{"formula": "wurtzite AlN co-doped with Zn (16.7% of cation sites) and Si (16.7% of cation sites)", "case": "(0001) layer, -3% biaxial strain, one quasi-random Al32Zn8Si8N48 structure, lowest polarization-inversion path found with no constraint on the path, 48 formula units", "xc": "r2SCAN+rVV10", "remark": "not checked against measurements", "ΔEsw (switching barrier) [meV per formula unit]": 99.2}
{"formula": "NH2* → NH* + H*, Al/Cu-terminated η2-CuAl(001), axes b < c < a", "xc": "rev-vdW-DF2", "remark": "not checked against measurements", "energy change of the surface reaction, each species adsorbed on its own [eV]": 0.72}
{"formula": "OH-terminated monoclinic HfO2(001) (7.6 bridging OH nm⁻²)", "case": "band of the antisymmetric Hf-O stretch of OH bonded to two Hf (3 modes per cell) at the reacting site before the step O-H* + (O)2HfCl2* → (O)3HfCl* + HCl (earlier: HfCl4 binds at O-H and loses Cl as HCl, then the grafted group loses Cl as HCl to another O-H; one surface proton had also moved), supercell cross-section 1.1 nm²", "xc": "r2SCAN+rVV10", "remark": "not checked against measurements; less sure, as it couples to atoms that were held", "integrated IR absorption intensity per cell, polarised along the surface normal [km/mol]": 33}
{"formula": "tetragonal germanium oxide", "case": "cadmium substituting for germanium (Cd_Ge), charge -1, spin 1/2, about D2h symmetry, nucleus: Ge with 6 O at 1.83 to 1.93 Å, 2.92 Å from the atom with the most spin, mean of 2 alike", "xc": "HSE06", "⁷³Ge NQCC (eQV_zz/h) [MHz]": -29.2, "asymmetry of the EFG tensor": 0.20, "N↑ − N↓ in the atom's Voronoi cell [electrons]": -0.003, "s-orbital spin population in the atom's PAW sphere [electrons]": -0.003, "spin-up minus spin-down p occupation in the atom's PAW sphere [electrons]": -0.002}
{"formula": "4H-carborundum", "case": "chlorine–boron complex (Cl_C–B_Si), 4H host, C1-symmetric defect of net charge +1", "xc": "HSE06 at r2SCAN's lattice", "interatomic distance d_B–C from the defect B, averaged over 3 adjacent C atoms [Å]": 1.646}
{"formula": "monoclinic ZrO2(-111) hydroxylated to 4.5 bridged OH groups/nm²", "case": "O atom (bonded to C, and to Zr of the surface) of intact adsorbed tricarbonyl(1,3-cyclohexadiene)ruthenium, at a coverage of 0.75/nm²", "xc": "r2SCAN ΔSCF on r2SCAN+rVV10 geometries", "remark": "not checked against measurements", "core-level O 1s binding-energy shift (relative to O bonded to C in gaseous Ru(chd)(CO)3) [eV]": -0.50, "initial-state part of the O 1s shift (relative to O bonded to C in gaseous Ru(chd)(CO)3) [eV]": 0.56, "final-state (screening) part of the O 1s shift (relative to O bonded to C in gaseous Ru(chd)(CO)3) [eV]": -1.06}
{"formula": "bare Ru(0001)", "case": "band of the rock of CH3 bonded to N (mixed with the antisymmetric N-C stretch of CH3 bonded to N; the 3rd highest in wavenumber of 3 such; 6 modes per cell) at the reacting site after the step Ti(NMe2)4 → Ti(NMe2)3* + NMe2*, 1.0 nm² cell", "xc": "PBEsol", "remark": "such values missed their lab check in r2SCAN+rVV10; the product may have lower forms", "intensity-weighted harmonic frequency ΣI_iω_i/ΣI_i [cm⁻¹]": 1026}
{"formula": "cubic zirconium mononitride", "sg": "Fm-3m", "case": "sulfur at an interstitial site (S_i), most stable, S-for-N kick-out, S surrounded by 6 Zr, host N relaxed off lattice sites, μ_S from H2S with loss of H2", "xc": "r²SCAN", "remark": "not checked against measurements; the lowest interstitial has a host atom off its site, which may take a high barrier to reach; in the undisturbed crystal it would dissolve less, bind to vacancies much more strongly and perhaps move faster; the small cell strains the interstitial, raising its energy", "solution energy without ZPE correction [eV]": 5.24, "ZPE-corrected solution energy [eV]": 5.18}
{"formula": "h-BN", "sg": "P63/mmc", "case": "O on N's site next to a vacancy of B, at the measured lattice, charge 0, spin 1, about C2v symmetry", "xc": "r2SCAN on HSE06 geometries", "total spin population on the B atoms [electrons]": 0.02, "total spin population on the N atoms [electrons]": 1.93, "total spin population on the O atoms [electrons]": 0.05}
{"formula": "decomposition of chemisorbed or physisorbed SiF3N(CH3)2 to surface-bound SiF2N(CH3)2 and F on Co/Si-terminated CoSi2(110)", "xc": "RPBE//rev-vdW-DF2", "remark": "the saddle is mainly another motion than the bond's breaking", "energy of the activated complex relative to the reactant in the gas phase [eV]": 1.17}
{"formula": "bare Pd(111) substrate", "case": "ordered monolayer of the phosphonic acid C4H11O3P (R-PO(OH)2 → RPO3H* + ½ H2, R = butyl), surface density 5.09 molecules per nm², 1 in each cell", "xc": "rev-vdW-DF2", "remark": "this kind of calculation missed its lab check; r2SCAN+rVV10's magnetism here may be an artefact; such tilts were far too large", "chain tilt angle from the surface normal [deg]": 37}
{"formula": "GaAs(110) slab, initially bare, with Br surface coverage of 17.7 atoms per square nanometre", "case": "1.35 nm^2 surface supercell", "xc": "r2SCAN+rVV10", "remark": "a lower structure may exist; a rebuilt layer, which a real surface needn't reach", "average Bader charge of added Br bonded to 2 Ga, at least one of which lies more than 0.6 Å above it [e]": -0.52, "mean bromine–gallium bond length for added bromine that is 2-fold coordinated by gallium and sits over 0.6 Å below at least one of those atoms [Å]": 2.497}
{"formula": "Nb(110) surface carrying 1.1 adsorbed bromine atoms per nm², with no termination before adsorption", "case": "removal of one surface atom as Nb(g), 0.92 nm^2 surface supercell", "xc": "RPBE//r2SCAN+rVV10", "remark": "not checked against measurements; an upper bound", "minimum removal energy over the sites sampled, any ligands coming from the surface [eV]": 7.45}
{"formula": "initially bare TiN(100), with N replaced by 3 F at 2.8 per nm²", "case": "recoil ejection of F from the surface, PKA: F with 4 F–Ti bonds to the surface, depth from topmost atom: 2.13 Å, direction: outward normal, cell: 0.71 nm², temperature: 0 K", "xc": "r2SCAN molecular dynamics", "remark": "not checked against measurements", "estimated outward kinetic energy Ek retained by the fluorine atom after ejection by a recoil of 8.945 eV [eV]": 1.55}
{"formula": "Ge on Ga's site with added H near the interface of amorphous HfO2 on amorphous InGaZnO4", "case": "2.9 Å into the amorphous InGaZnO4 from interface 1", "xc": "HISS", "remark": "one site in one model; a metastable level in HSE06; the glass itself may hold the carrier; includes a wider rearrangement of the stack; the same calculation in HSE06 missed its lab check", "(+1/0) charge transition level above the VBM of amorphous InGaZnO4 [eV]": 3.04}
{"formula": "bare Cu(100) substrate", "case": "ordered monolayer of the thiol C6HF5S (R-SH → RS* + ½ H2, R = pentafluorophenyl), surface density 3.16 molecules per nm², 2 in each cell", "xc": "optB88-vdW on rev-vdW-DF2 geometries", "remark": "not checked against measurements; without the metal adatoms that real thiolates bind", "ΔE_rxn per molecule (vs uncoated surface + gas, negative if favourable) [eV]": -1.79}
{"formula": "amorphous InGaO_x (In/Ga = 1/5)", "case": "O atom (neighbours Ga at 1.80 Å (which has 4 O), Ga at 1.93 Å (5 O), Ga at 1.93 Å (4 O); 3.21 Å from the defect) at interstitial H (charge -1; as H on metal; nearest metals Ga at 1.5 Å, Ga at 2.3 Å, Ga at 2.9 Å, Ga at 3.3 Å and In at 3.4 Å)", "xc": "r²SCAN", "remark": "such values missed their lab check; a learned potential made the glass; usually not the lowest form at this charge", "¹⁷O quadrupolar coupling constant C_Q [MHz]": 5.37, "asymmetry ηQ of the quadrupole coupling tensor": 0.81}
{"formula": "amorphous Ga2O3", "case": "O atom (bonded to 3 Ga at 1.82 to 1.95 Å), quenched structure 6, no defects", "xc": "r²SCAN", "remark": "such values missed their lab check; a learned potential made the glass", "¹⁷O quadrupolar coupling constant C_Q [MHz]": 4.64, "asymmetry ηQ of the quadrupole coupling tensor": 0.54}
{"formula": "amorphous GaZnO_x (Ga/Zn = 1/5)", "case": "O atom (bonded to 1 Ga and 3 Zn at 1.88 to 2.15 Å), quenched structure 7, no defects", "xc": "HSE06 on r2SCAN geometries", "remark": "such values missed their lab check; a learned potential made the glass", "¹⁷O quadrupolar coupling constant C_Q [MHz]": -2.15}
{"formula": "N vacancy with added H and F near the interface of Al2O3 on GaN(0001)", "case": "Al2O3/GaN interface 1, gallium-polar (0001) orientation of the GaN, 1.5 Å into the GaN", "xc": "HSE06", "remark": "one site in one model; its depth differs with its charge", "total spin magnetization in charge state +2 [μB]": 1, "largest local magnetic moment by Hirshfeld analysis, on Ga, charge state +2 [μB]": 0.26}
{"formula": "wurtzite aluminium nitride", "sg": "P6_3mc", "case": "hydrogen–calcium complex (H_i–Ca_Al), charge +1, spin 1/2, about C1 symmetry, nucleus: N with 3 Al at 1.90 to 1.94 Å and 1 Ca at 2.24 Å, with the most spin", "xc": "r2SCAN on HSE06 geometries", "CQ(¹⁴N) [MHz]": 4.76, "N↑ − N↓ in the atom's Voronoi cell [electrons]": 0.698}
{"formula": "2H-molybdenum(IV) telluride", "sg": "P6_3/mmc", "case": "rhodium substituting for molybdenum (Rh_Mo)", "xc": "r2SCAN+rVV10", "remark": "this charge state isn't settled", "Bader charge of the Rh atom in charge state +2 [e]": -0.25}
{"formula": "amorphous InGaO_x (In/Ga = 1/1)", "case": "random O atom, non-defective", "xc": "r2SCAN with a full core hole", "remark": "such values missed their lab check; a learned potential made the glass", "highest O K-edge XAS centroid among 64 sites (528–548 eV window, 1 eV broadening, aligned to the experimental peak of ZnO) [eV]": 539.03, "1-standard-deviation spread in the center of gravity of the O K-edge absorption spectrum over 64 sites [eV]": 0.27, "centroid of the O K-edge X-ray absorption spectrum from 528 to 548 eV, broadened by 1 eV, aligned to the experimental peak of ZnO and averaged over the 15 O sites coordinated by 2 In and 1 Ga [eV]": 538.54, "centroid of the O K-edge X-ray absorption spectrum from 528 to 548 eV, broadened by 1 eV, aligned to the experimental peak of ZnO and averaged over the 12 O sites coordinated by 2 In and 2 Ga [eV]": 538.64, "site-averaged O K-edge XANES centroid for O coordinated by 3 In (7 sites, range 528–548 eV, broadening 1 eV, aligned to the experimental ZnO peak) [eV]": 538.17, "centroid of the O K-edge X-ray absorption spectrum from 528 to 548 eV, broadened by 1 eV, aligned to the experimental peak of ZnO and averaged over the 6 O sites coordinated by 3 In and 1 Ga [eV]": 538.41}
{"formula": "V_Ga near the Si3N4/Al0.25Ga0.75N interface on the polar faces of Al0.25Ga0.75N", "case": "3.2 Å into the Al0.25Ga0.75N from interface 1, the metal face, (0001), of Al0.25Ga0.75N against Si3N4, at a site bonded to 4 N, Fermi level at the VBM of Al0.25Ga0.75N, against α-Ga", "xc": "HISS", "remark": "one site in one model; the defect moves or rebonds away from this site; a hybrid's energy for a metal is a doubtful reference; not checked against measurements", "formation energy of the defect with charge q = +4 [eV]": 3.17, "formation energy of the defect with charge q = +3 [eV]": 3.78}
{"formula": "bixbyite In2O3", "sg": "Ia-3", "case": "Mg on In's site next to N on O's site, charge +1, spin 1/2, on the In site with 6 O at a mean 2.19 Å, about C1 symmetry, nucleus: Mg with 5 O at 2.02 to 2.12 Å and 1 N at 2.34 Å, part of the defect, 2.34 Å from the atom with the most spin", "xc": "HSE06", "²⁵Mg NQCC [MHz]": 11.1, "asymmetry of the EFG tensor": 0.56, "N↑ − N↓ in the atom's Voronoi cell [electrons]": 0.011, "s-orbital spin population in the atom's PAW sphere [electrons]": -0.002, "integrated d spin density inside the atomic PAW sphere [electrons]": 0.002}
{"formula": "Al3Hf", "sg": "I4/mmm", "case": "free-standing 1.16 nm thick (101) film, D022 structure, 13 atomic layers, both faces Al-terminated and cut 0.90 Å above the next Al layer, 300 K, current along [010]", "xc": "RPBE on rescaled r2SCAN geometries", "remark": "not checked against measurements; partly reconstructed from the ideal cut", "width-normalized ballistic conductance [G₀/nm]": 5.65, "Sharvin conductance per unit area [×10¹⁵ S/m²]": 0.371, "area-normalized ballistic conductance relative to bulk": 0.727, "fraction of bulk conductivity at the same constant scattering time": 0.613}
{"formula": "gas-phase abstraction Ti(CH3CH(CH3)O)4 + CH3 → Ti(CH3CH(CH2)O)(CH3CH(CH3)O)3 + CH4", "xc": "PBE0-D3(BJ)//ωB97X-D3(BJ)", "remark": "the same calculation in ωB97M-V missed its lab check on transition metals' reaction enthalpies", "enthalpy of reaction at 298 K [kJ mol⁻¹]": -10.8}
{"formula": "non-crystalline In–Ga–Zn oxide with [In]:[Ga]:[Zn] = 1:3:2", "case": "In atom (bonded to 6 O at 2.07 to 2.34 Å), quenched structure 6, no defects", "xc": "HSE06 on r2SCAN geometries", "remark": "such values missed their lab check, which had only other elements; a learned potential made the glass", "C_Q(¹¹⁵In) [MHz]": 187}
{"formula": "amorphous Ga-Zn oxide (Ga:Zn = 5:1)", "case": "O atom (bonded to 3 Ga; 3.18 Å from the defect) at an O vacancy (charge +2; the missing O was bonded to 3 Ga; nearest metals Ga at 1.8 Å, Ga at 2.4 Å, Ga at 2.6 Å, Ga at 2.9 Å and Ga at 3.3 Å)", "xc": "HSE06 on r2SCAN geometries", "remark": "such values missed their lab check; a learned potential made the glass; includes a lasting rearrangement of the glass", "¹⁷O quadrupolar coupling constant C_Q [MHz]": 6.03}
{"formula": "an O vacancy near the interface of Al2SiO5 on GaN(0001)", "case": "0.8 Å into the amorphous Al2SiO5 from interface 1, the Ga face, (0001), of GaN against Al2SiO5, at a site bonded to 2 Al + 1 Ga", "xc": "HSE06", "remark": "one site in one model; this method missed its lab check", "defect transition level (+1/0) above EV of GaN [eV]": 2.73, "depth of the (+1/0) level below the GaN conduction band minimum [eV]": 0.48, "(+1/0) charge transition level above the VBM of amorphous Al2SiO5 [eV]": 3.53, "EC − Et (+1/0, a-Al2SiO5) [eV]": 2.19}
{"formula": "α-quartz silicon dioxide", "sg": "P3_221", "case": "zirconium–sulfur complex (Zr_Si–S_O), total magnetization (μB): 0 for q = +2, 1 for q = +1, metastable minimum for q = +1", "xc": "r²SCAN", "remark": "it has rearranged away from the named sites; from an extrapolated curve; such values missed their lab check", "E(q = +2, Req of q = +1) − E(q = +2, Req of q = +2) [eV]": 2.23}
{"formula": "Pt migration along the Σ5 (210)[001] symmetric tilt grain boundary in fcc Ir", "xc": "r²SCAN", "remark": "this method missed its lab check", "segregation energy relative to the most stable site in bulk Ir (negative = favourable) [eV]": -0.50}